{"compound": "wurtzite GaN", "space_group": "P63mc", "system": "Fe on Ga's site next to interstitial F, net spin 3 μB at charge +1 and 4 μB at charge 0, in a metastable form at charge 0", "method": "r²SCAN", "remark": "the same atoms are lower as another defect; may be a broken-symmetry spin state; the pair isn't bound at some charges; from an extrapolated curve; such values missed their lab check", "relaxation energy (charge +1, from the geometry of charge 0) [eV]": 0.54, "Huang Rhys factor (charge +1, from the geometry of charge 0)": 21}
{"compound": "Si-I", "system": "carbon-fluorine pair (C(Si)–F(i)), spin magnetic moments of 1 and 0 μB in charge states 0 and -1, respectively, metastable in charge state -1", "method": "HISS", "remark": "one charge is never the lowest (negative U); one charge would lose its carrier to a band; such values missed their lab check", "relaxation energy (charge 0, from the geometry of charge -1) [eV]": 0.28, "Huang Rhys factor (charge 0, from the geometry of charge -1)": 12, "effective phonon energy (charge 0, along the 0/-1 configuration coordinate) [meV]": 24, "effective phonon energy (charge -1, along the 0/-1 configuration coordinate) [meV]": 27, "emission width at 0 K (hole capture at charge -1) [eV]": 0.20}
{"compound": "ZrSiO4", "space_group": "I41/amd", "system": "P on Si's site, net spin 1 μB at charge -2 and 0 μB at charge -3, in a metastable form at charge -3", "method": "r²SCAN", "remark": "one charge is never the lowest (negative U); one charge would lose its carrier to a band; such values missed their lab check", "relaxation energy (charge -2, from the geometry of charge -3) [eV]": 1.10, "Huang Rhys factor (charge -2, from the geometry of charge -3)": 26, "effective phonon energy (charge -2, along the -2/-3 configuration coordinate) [meV]": 35, "effective phonon energy (charge -3, along the -2/-3 configuration coordinate) [meV]": 33, "emission width at 0 K (hole capture at charge -3) [eV]": 0.54}
{"compound": "beta-Si3N4", "space_group": "P63/m", "system": "Al on Si's site next to Si on N's site, on the N site with 3 Si neighbours at a mean 1.73 Å, net spin 0 μB at charge 0 and 1 μB at charge -1, in a metastable form at charge -1", "method": "r²SCAN", "remark": "one charge is never the lowest (negative U); the pair isn't bound at some charges; such values missed their lab check", "relaxation energy (charge 0, from the geometry of charge -1) [eV]": 1.18, "Huang Rhys factor (charge 0, from the geometry of charge -1)": 21, "effective phonon energy (charge 0, along the 0/-1 configuration coordinate) [meV]": 49, "relaxation energy (charge -1, from the geometry of charge 0) [eV]": 1.33, "Huang Rhys factor (charge -1, from the geometry of charge 0)": 41, "effective phonon energy (charge -1, along the 0/-1 configuration coordinate) [meV]": 29}
{"compound": "ordered Hf0.5Zr0.5O2", "space_group": "Pc", "system": "scandium-vacancy pair (Sc(Hf)–v(O)), O position, neighbour shell 2 Hf + 2 Zr averaging 2.19 Å, spin moment 0 μB at q = -1, 1 μB at q = -2", "method": "DD-r2SCAN", "remark": "the pair isn't bound at some charges; such values missed their lab check", "relaxation energy (charge -1, from the geometry of charge -2) [eV]": 0.85, "Huang Rhys factor (charge -1, from the geometry of charge -2)": 20, "effective phonon energy (charge -1, along the -1/-2 configuration coordinate) [meV]": 34, "effective phonon energy (charge -2, along the -1/-2 configuration coordinate) [meV]": 32}
{"compound": "2H-AlN", "system": "zinc-vacancy pair (Zn(Al)–v(Al)), spin magnetic moments of 2 and 1 μB in charge states -2 and -3, respectively, metastable in charge state -3", "method": "DD-r2SCAN", "remark": "the pair isn't bound at some charges; such values missed their lab check", "relaxation energy (charge -2, from the geometry of charge -3) [eV]": 0.79, "Huang Rhys factor (charge -2, from the geometry of charge -3)": 11, "effective phonon energy (charge -2, along the -2/-3 configuration coordinate) [meV]": 61, "relaxation energy (charge -3, from the geometry of charge -2) [eV]": 0.85, "Huang Rhys factor (charge -3, from the geometry of charge -2)": 12, "effective phonon energy (charge -3, along the -2/-3 configuration coordinate) [meV]": 67}
{"compound": "hexagonal La2O3", "space_group": "P-3m1", "system": "Bi on La's site, net spin 1 μB at charge +1 and 0 μB at charge 0", "method": "r²SCAN", "remark": "one charge is never the lowest (negative U); from an extrapolated curve; such values missed their lab check", "relaxation energy (charge +1, from the geometry of charge 0) [eV]": 0.63, "Huang Rhys factor (charge +1, from the geometry of charge 0)": 15}
{"compound": "m-ZrO2", "system": "iridium at the zirconium position, spin magnetic moments of 3 and 2 μB in charge states +2 and +1, respectively", "method": "HSE06", "remark": "the spin is unsure; such values missed their lab check", "relaxation energy (charge +2, from the geometry of charge +1) [eV]": 0.81, "Huang Rhys factor (charge +2, from the geometry of charge +1)": 16, "effective phonon energy (charge +2, along the +2/+1 configuration coordinate) [meV]": 43, "relaxation energy (charge +1, from the geometry of charge +2) [eV]": 0.88, "Huang Rhys factor (charge +1, from the geometry of charge +2)": 18, "effective phonon energy (charge +1, along the +2/+1 configuration coordinate) [meV]": 41}
{"compound": "4H-SiC", "system": "ruthenium at the silicon position, Si(h) site, total magnetization 1 μ_B (q = +1) and 0 μ_B (q = 0)", "method": "r²SCAN", "remark": "such values missed their lab check", "relaxation energy (charge +1, from the geometry of charge 0) [eV]": 0.22, "Huang Rhys factor (charge +1, from the geometry of charge 0)": 2.7, "effective phonon energy (charge +1, along the +1/0 configuration coordinate) [meV]": 69, "relaxation energy (charge 0, from the geometry of charge +1) [eV]": 0.22, "Huang Rhys factor (charge 0, from the geometry of charge +1)": 2.7, "effective phonon energy (charge 0, along the +1/0 configuration coordinate) [meV]": 71}
{"compound": "rocksalt MgO", "system": "carbon at the oxygen position, spin magnetic moments of 0 and 1 μB in charge states +6 and +5, respectively", "method": "HSE06", "remark": "it has rearranged away from the named sites; one charge is never the lowest (negative U); an unsure charge correction; such values missed their lab check", "relaxation energy (charge +6, from the geometry of charge +5) [eV]": 2.24, "Huang Rhys factor (charge +6, from the geometry of charge +5)": 32, "effective phonon energy (charge +6, along the +6/+5 configuration coordinate) [meV]": 66, "relaxation energy (charge +5, from the geometry of charge +6) [eV]": 2.14, "Huang Rhys factor (charge +5, from the geometry of charge +6)": 28, "effective phonon energy (charge +5, along the +6/+5 configuration coordinate) [meV]": 72}
{"compound": "baddeleyite-type HfO2", "system": "vacancy-vacancy pair (v(O)–v(O)), at O sites with 4 Hf neighbors (average 2.20 Å) and 3 Hf neighbors (average 2.08 Å), spin moment 0 μB in the +2 charge state and 1 μB in the +1 charge state, with the +2 charge state in a metastable structure", "method": "DD-r2SCAN", "remark": "the pair isn't bound at some charges; such values missed their lab check", "relaxation energy (charge +2, from the geometry of charge +1) [eV]": 0.85, "Huang Rhys factor (charge +2, from the geometry of charge +1)": 28, "effective phonon energy (charge +2, along the +2/+1 configuration coordinate) [meV]": 23, "relaxation energy (charge +1, from the geometry of charge +2) [eV]": 0.84, "Huang Rhys factor (charge +1, from the geometry of charge +2)": 28, "effective phonon energy (charge +1, along the +2/+1 configuration coordinate) [meV]": 23}
{"compound": "cubic BN", "system": "copper at the boron position, spin magnetic moments of 2 and 1 μB in charge states 0 and -1, respectively, metastable in charge state 0", "method": "HSE06", "remark": "such values missed their lab check", "relaxation energy (charge 0, from the geometry of charge -1) [eV]": 0.38, "Huang Rhys factor (charge 0, from the geometry of charge -1)": 4.8, "effective phonon energy (charge 0, along the 0/-1 configuration coordinate) [meV]": 59, "relaxation energy (charge -1, from the geometry of charge 0) [eV]": 0.41, "Huang Rhys factor (charge -1, from the geometry of charge 0)": 5.2, "effective phonon energy (charge -1, along the 0/-1 configuration coordinate) [meV]": 61}
{"compound": "cubic Y2O3", "space_group": "Ia-3", "system": "Ge on Y's site, on the Y site with 6 O neighbours at a mean 2.28 Å, net spin 1 μB at charge 0 and 0 μB at charge -1", "method": "HISS", "remark": "one charge is never the lowest (negative U); such values missed their lab check", "relaxation energy (charge 0, from the geometry of charge -1) [eV]": 1.58, "relaxation energy (charge -1, from the geometry of charge 0) [eV]": 1.79}
{"compound": "tetragonal rutile SnO2", "system": "gold at the tin position, spin magnetic moments of 1 and 2 μB in charge states 0 and -1, respectively", "method": "DD-r2SCAN", "remark": "the spin is unsure; such values missed their lab check", "relaxation energy (charge 0, from the geometry of charge -1) [eV]": 1.07, "Huang Rhys factor (charge 0, from the geometry of charge -1)": 19, "effective phonon energy (charge 0, along the 0/-1 configuration coordinate) [meV]": 50, "relaxation energy (charge -1, from the geometry of charge 0) [eV]": 1.19, "Huang Rhys factor (charge -1, from the geometry of charge 0)": 23, "effective phonon energy (charge -1, along the 0/-1 configuration coordinate) [meV]": 47}
{"compound": "InGaZnO4", "space_group": "P2/m", "system": "Al on Zn's site next to interstitial O, with its cations ordered, net spin 0 μB at charge +1 and 1 μB at charge 0, in a metastable form at charge +1", "method": "r²SCAN", "remark": "a lower electronic state was found; one charge is never the lowest (negative U); such values missed their lab check", "relaxation energy (charge +1, from the geometry of charge 0) [eV]": 1.59}
{"compound": "tetragonal TiSrO3", "system": "mercury at the titanium position, spin magnetic moments of 1 and 0 μB in charge states -1 and -2, respectively", "method": "HSE06", "remark": "one charge is never the lowest (negative U); depends on the cell's size; may include a distortion of the host itself; such values missed their lab check", "relaxation energy (charge -1, from the geometry of charge -2) [eV]": 0.95, "Huang Rhys factor (charge -1, from the geometry of charge -2)": 32, "effective phonon energy (charge -1, along the -1/-2 configuration coordinate) [meV]": 23, "relaxation energy (charge -2, from the geometry of charge -1) [eV]": 1.09, "Huang Rhys factor (charge -2, from the geometry of charge -1)": 36, "effective phonon energy (charge -2, along the -1/-2 configuration coordinate) [meV]": 24}
{"compound": "quartz (SiO2)", "space_group": "P3221", "system": "carbon-fluorine pair (C(O)–F(O)), spin magnetic moments of 1 and 0 μB in charge states 0 and -1, respectively", "method": "r²SCAN", "remark": "such values missed their lab check", "relaxation energy (charge 0, from the geometry of charge -1) [eV]": 1.14, "Huang Rhys factor (charge 0, from the geometry of charge -1)": 19, "effective phonon energy (charge 0, along the 0/-1 configuration coordinate) [meV]": 50, "relaxation energy (charge -1, from the geometry of charge 0) [eV]": 1.17, "Huang Rhys factor (charge -1, from the geometry of charge 0)": 18, "effective phonon energy (charge -1, along the 0/-1 configuration coordinate) [meV]": 54}
{"compound": "wurtzite ZnO", "space_group": "P63mc", "system": "S on O's site next to a vacancy of O, net spin 1 μB at charge +1 and 0 μB at charge 0", "method": "HISS", "remark": "one charge is never the lowest (negative U); such values missed their lab check", "relaxation energy (charge +1, from the geometry of charge 0) [eV]": 1.19, "Huang Rhys factor (charge +1, from the geometry of charge 0)": 65, "effective phonon energy (charge +1, along the +1/0 configuration coordinate) [meV]": 16, "relaxation energy (charge 0, from the geometry of charge +1) [eV]": 1.20, "Huang Rhys factor (charge 0, from the geometry of charge +1)": 51, "effective phonon energy (charge 0, along the +1/0 configuration coordinate) [meV]": 20}
{"compound": "rutile GeO2", "system": "tantalum at the germanium position, spin magnetic moments of 0 and 1 μB in charge states +1 and 0, respectively", "method": "r²SCAN", "remark": "one charge would lose its carrier to a band; such values missed their lab check", "relaxation energy (charge +1, from the geometry of charge 0) [eV]": 0.72, "Huang Rhys factor (charge +1, from the geometry of charge 0)": 10, "effective phonon energy (charge +1, along the +1/0 configuration coordinate) [meV]": 60, "effective phonon energy (charge 0, along the +1/0 configuration coordinate) [meV]": 57, "emission width at 0 K (hole capture at charge 0) [eV]": 0.55}
{"compound": "zincblende GaAs", "space_group": "F-43m", "system": "silver at the gallium position, spin magnetic moments of 2 and 1 μB in charge states 0 and -1, respectively", "method": "HSE06", "remark": "such values missed their lab check", "relaxation energy (charge 0, from the geometry of charge -1) [eV]": 0.09, "Huang Rhys factor (charge 0, from the geometry of charge -1)": 6.4, "effective phonon energy (charge 0, along the 0/-1 configuration coordinate) [meV]": 12, "relaxation energy (charge -1, from the geometry of charge 0) [eV]": 0.10, "Huang Rhys factor (charge -1, from the geometry of charge 0)": 7.0, "effective phonon energy (charge -1, along the 0/-1 configuration coordinate) [meV]": 13}
{"compound": "sphalerite (ZnS)", "system": "titanium at the zinc position, spin magnetic moments of 1 and 2 μB in charge states +1 and 0, respectively", "method": "HSE06", "remark": "such values missed their lab check", "relaxation energy (charge +1, from the geometry of charge 0) [eV]": 0.38, "Huang Rhys factor (charge +1, from the geometry of charge 0)": 12, "effective phonon energy (charge +1, along the +1/0 configuration coordinate) [meV]": 30, "relaxation energy (charge 0, from the geometry of charge +1) [eV]": 0.38, "Huang Rhys factor (charge 0, from the geometry of charge +1)": 12, "effective phonon energy (charge 0, along the +1/0 configuration coordinate) [meV]": 30}
{"compound": "hafnon (HfSiO4)", "system": "vanadium at the hafnium position, spin magnetic moments of 1 and 2 μB in charge states 0 and -1, respectively", "method": "r²SCAN", "remark": "such values missed their lab check", "relaxation energy (charge 0, from the geometry of charge -1) [eV]": 1.03, "Huang Rhys factor (charge 0, from the geometry of charge -1)": 22, "effective phonon energy (charge 0, along the 0/-1 configuration coordinate) [meV]": 38, "relaxation energy (charge -1, from the geometry of charge 0) [eV]": 1.21, "Huang Rhys factor (charge -1, from the geometry of charge 0)": 30, "effective phonon energy (charge -1, along the 0/-1 configuration coordinate) [meV]": 34}
{"compound": "cubic GaP", "system": "platinum at the gallium position, spin magnetic moments of 0 and 1 μB in charge states -1 and -2, respectively", "method": "r²SCAN", "remark": "the spin is unsure; a lower electronic state was found; such values missed their lab check", "relaxation energy (charge -1, from the geometry of charge -2) [eV]": 0.25, "Huang Rhys factor (charge -1, from the geometry of charge -2)": 18, "effective phonon energy (charge -1, along the -1/-2 configuration coordinate) [meV]": 13, "relaxation energy (charge -2, from the geometry of charge -1) [eV]": 0.19, "Huang Rhys factor (charge -2, from the geometry of charge -1)": 16, "effective phonon energy (charge -2, along the -1/-2 configuration coordinate) [meV]": 10}
{"compound": "zincblende Si0.5Ge0.5", "system": "zinc at the silicon position, atomically ordered alloy, net magnetization 2 μB/cell (q = 0), 1 μB/cell (q = -1)", "method": "HISS", "remark": "the spin is unsure; such values missed their lab check", "relaxation energy (charge 0, from the geometry of charge -1) [eV]": 0.03, "Huang Rhys factor (charge 0, from the geometry of charge -1)": 1.9, "effective phonon energy (charge 0, along the 0/-1 configuration coordinate) [meV]": 16, "relaxation energy (charge -1, from the geometry of charge 0) [eV]": 0.13, "Huang Rhys factor (charge -1, from the geometry of charge 0)": 6.4, "effective phonon energy (charge -1, along the 0/-1 configuration coordinate) [meV]": 21}